First-principles data

cubic GaS8V4
functional: DFT (r2SCAN)
attenuation length at a wavelength of 30.4 nm from time-dependent DFT: 87.3 nm
attenuation length at a wavelength of 58.4 nm from time-dependent DFT: 10.2 nm
TD-DFT reflectivity R at λ = 30.4 nm: 0.13 %
TD-DFT reflectivity R at λ = 58.4 nm: 23.1 %